Compound	System	Theory	Remark	Electric quadrupole interaction constant C_Q(⁶⁷Zn) [MHz]	Asymmetry parameter η of the electric field gradient tensor
a-InZnO (In:Zn = 2:1)	Zn atom (neighbours O at 1.97, 1.99, 2.05, 2.09 and 2.43 Å; nearest metal In at 2.91 Å; 3.1 Å from the defect) at an O vacancy (charge +2; the missing O was bonded to 2 In and 1 Zn; nearest metals Zn at 1.5 Å, In at 2.1 Å, Zn at 2.7 Å, In at 2.9 Å and Zn at 3.1 Å)	r2SCAN meta-GGA	such values missed their lab check; a learned potential made the glass; the sign means little, as η is near 1	-15.2	0.92